non-crystalline InGaZnO4 formed by cooling at 3 kelvin per picosecond, O atom (bonded to 2 Ga and 1 Zn; 2.60 Å from the defect) at interstitial H (charge -1; as H on metal; nearest metals Ga at 1.7 Å, Zn at 1.8 Å, Ga at 2.5 Å, In at 2.9 Å and In at 3.2 Å) by LAK on r²SCAN geometries (remark: such values missed their lab check; a learned potential made the glass; usually not the lowest form at this charge) → ¹⁷O quadrupolar coupling constant C_Q -2.94 MHz